Compound & Space group & Case & Theory & Result \\
\hline
HfMo3C4 & Cmmm & - & PBEsol & density of states within about 0.2 eV of the Fermi level 0.527 states/eV per atom; shear modulus (Hill average) 191.5 GPa; Young's modulus (Hill average) 481.4 GPa; Poisson's ratio (Hill average) 0.257; longitudinal speed of sound in a polycrystal 7.619 km/s; transverse speed of sound in a polycrystal 4.357 km/s \\
TiNbGe & I4/mmm & - & PBEsol & density of states within about 0.2 eV of the Fermi level 0.645 states/eV per atom; shear modulus (Hill average) 79.56 GPa; Young's modulus (Hill average) 206.3 GPa; elastic constant C11 233.4 GPa; elastic constant C12 151.9 GPa; elastic constant C13 108.4 GPa \\
B2 MnNi & - & [001] axis strained by +4.5%, remaining dimensions unchanged & HSE06 & density of states within about 0.2 eV of the Fermi level 0.132 states/eV per atom; spin polarisation near the Fermi level 99.91 %; largest spin moment on one atom 4.110 μB; energy relative to the unstrained cell 14.29 meV/atom; uniaxial stress, positive in tension 7.955 GPa \\
Ca2O2Cl3 & C2/m & under uniaxial strain of -1% in the [100] direction & HSE06 & density of states within about 0.2 eV of the Fermi level 0.302 states/eV per atom \\